formula  space group  case  method  electron affinity [eV]
Cs2TeCl4Br2  I4/mmm  (100) surface, 11.3 Å film  HSE06  3.5